Q: What does LAK on r2SCAN geometries give for an O atom (bonded to 1 In and 2 Ga; 2.95 Å from the defect) at interstitial H (charge -1; as H on metal; nearest metals In at 1.7 Å, Ga at 2.3 Å, Ga at 2.7 Å, Ga at 2.9 Å and Ga at 3.0 Å) in amorphous In-Ga-O with In:Ga = 1:5 (remark: such values missed their lab check; a learned potential made the glass; usually not the lowest form at this charge; includes a lasting rearrangement of the glass; the sign means little, as η is near 1)?
A: The NQCC C_Q for ¹⁷O is 5.55 MHz.

Q: What does r²SCAN give for an O atom (bonded to 4 In; 3.19 Å from the defect) at interstitial H (charge -1; as H on metal; nearest metals In at 1.9 Å, In at 1.9 Å, Ga at 3.2 Å, Ga at 3.3 Å and Ga at 3.3 Å) in amorphous In-Ga-Zn oxide (In:Ga:Zn = 3:1:1) (remark: such values missed their lab check; a learned potential made the glass; usually not the lowest form at this charge)?
A: The NQCC C_Q for ¹⁷O is 3.35 MHz and the electric field gradient asymmetry parameter is 0.70.

Task: estimate the LAK on r2SCAN geometries result for an O atom (neighbours Ga at 1.83 Å (which has 4 O), Ga at 1.88 Å (4 O), Ga at 1.99 Å (6 O); 2.36 Å from the defect) at interstitial H (charge -1; as H on metal; nearest metals Zn at 1.6 Å, Ga at 1.7 Å, Ga at 3.0 Å, Ga at 3.1 Å and Ga at 3.6 Å) in amorphous Ga-Zn-O with Ga:Zn = 5:1 (remark: such values missed their lab check; a learned potential made the glass; usually not the lowest form at this charge).
Answer: NQCC C_Q for ¹⁷O 6.08 MHz and electric field gradient asymmetry parameter 0.50

Task: estimate the r²SCAN result for an O atom (bonded to 2 In, 1 Ga and 1 Zn; 2.71 Å from the defect) at an O vacancy with one H 3.4 Å away (charge -1; as H on metal; the missing O was bonded to 1 Ga and 3 Zn; the metals nearest to the vacant site are Zn at 1.5 Å, Ga at 1.6 Å, Zn at 2.8 Å, Zn at 3.3 Å and Zn at 3.4 Å) in amorphous indium gallium zinc oxide with an atomic ratio of In:Ga:Zn = 1:1:2 (remark: such values missed their lab check; a learned potential made the glass; metals trap two of the electrons, and in HSE06 such forms are almost never as stable as charge +1; the sign means little, as η is near 1).
Answer: NQCC C_Q for ¹⁷O 3.01 MHz and electric field gradient asymmetry parameter 0.96

Task: estimate the r²SCAN result for an O atom (bonded to 2 In and 2 Ga; 2.40 Å from the defect) at an O vacancy with one H 2.7 Å away (charge -1; as H on metal; the missing O was bonded to 1 In and 2 Ga; the metals nearest to the vacant site are Ga at 0.8 Å, In at 2.3 Å, Ga at 2.8 Å, Ga at 3.2 Å and Ga at 3.5 Å) in amorphous In-Ga-O with In:Ga = 1:2 (remark: such values missed their lab check; a learned potential made the glass; metals trap two of the electrons, and in HSE06 such forms are almost never as stable as charge +1).
Answer: NQCC C_Q for ¹⁷O 2.44 MHz and electric field gradient asymmetry parameter 0.52

Q: What does LAK on r2SCAN geometries give for an O atom (bonded to 1 In and 2 Ga; 2.73 Å from the defect) at an O vacancy (charge +2; the missing O was bonded to 2 In, 1 Ga and 1 Zn; nearest metals In at 2.5 Å, Zn at 2.5 Å, In at 2.6 Å, Ga at 3.1 Å and Ga at 3.1 Å) in amorphous indium gallium zinc oxide with an atomic ratio of In:Ga:Zn = 3:2:1 (remark: such values missed their lab check; a learned potential made the glass)?
A: The NQCC C_Q for ¹⁷O is 3.79 MHz.

Q: What does r²SCAN give for an O atom (bonded to 2 In and 1 Ga; 3.27 Å from the defect) at interstitial H (charge -1; as a hydroxyl; nearest metals In at 2.6 Å, In at 2.6 Å, In at 2.6 Å, Ga at 2.8 Å and In at 2.9 Å) in amorphous In-Ga-O with In:Ga = 2:1 (remark: such values missed their lab check; a learned potential made the glass; it may ionize in a larger cell; metals trap two of the electrons, and in HSE06 such forms are almost never as stable as charge +1)?
A: The NQCC C_Q for ¹⁷O is 5.44 MHz and the electric field gradient asymmetry parameter is 0.41.

Task: estimate the r²SCAN result for an O atom (bonded to 2 In and 1 Ga; 2.82 Å from the defect) at an O vacancy (charge +2; the missing O was bonded to 1 In and 2 Ga; nearest metals Ga at 2.2 Å, In at 2.2 Å, Ga at 2.8 Å, Zn at 3.0 Å and In at 3.1 Å) in amorphous indium gallium zinc oxide with an atomic ratio of In:Ga:Zn = 2:3:1 (remark: such values missed their lab check; a learned potential made the glass).
Answer: NQCC C_Q for ¹⁷O 5.84 MHz and electric field gradient asymmetry parameter 0.54

Task: estimate the LAK on r2SCAN geometries result for an O atom (bonded to 4 Ga; 2.90 Å from the defect) at an O vacancy (charge +2; the missing O was bonded to 3 Ga; nearest metals Ga at 1.6 Å, Ga at 2.1 Å, Ga at 2.2 Å, Ga at 3.1 Å and Ga at 3.3 Å) in amorphous Ga2O3 (remark: such values missed their lab check; a learned potential made the glass; includes a lasting rearrangement of the glass).
Answer: NQCC C_Q for ¹⁷O 1.61 MHz

Q: What does HSE06 on r2SCAN geometries give for an O atom (bonded to 1 Ga and 2 Zn; 2.42 Å from the defect) at interstitial H (charge +1; as a hydroxyl; nearest metals Zn at 2.4 Å, Zn at 2.5 Å, Zn at 2.6 Å, Zn at 3.2 Å and Zn at 3.2 Å) in amorphous Ga-Zn-O with Ga:Zn = 1:2 (remark: such values missed their lab check; a learned potential made the glass)?
A: The NQCC C_Q for ¹⁷O is -5.67 MHz.

Task: estimate the r²SCAN result for an O atom (bonded to 3 In and 1 Zn; 2.91 Å from the defect) at an O vacancy (charge +2; the missing O was bonded to 3 In and 1 Zn; nearest metals Zn at 2.1 Å, In at 2.5 Å, In at 2.6 Å, In at 2.8 Å and Zn at 3.1 Å) in amorphous indium gallium zinc oxide with an atomic ratio of In:Ga:Zn = 5:1:3 (remark: such values missed their lab check; a learned potential made the glass; includes a lasting rearrangement of the glass).
Answer: NQCC C_Q for ¹⁷O -3.22 MHz and electric field gradient asymmetry parameter 0.30

Task: estimate the LAK on r2SCAN geometries result for an O atom (bonded to 4 In; 3.09 Å from the defect) at an O vacancy (charge 0; the missing O was bonded to 1 In and 2 Zn; nearest metals Zn at 1.6 Å, Zn at 1.6 Å, In at 1.8 Å, In at 3.1 Å and In at 3.6 Å) in amorphous In-Zn-O with In:Zn = 5:1 (remark: such values missed their lab check; a learned potential made the glass).
Answer: NQCC C_Q for ¹⁷O 3.29 MHz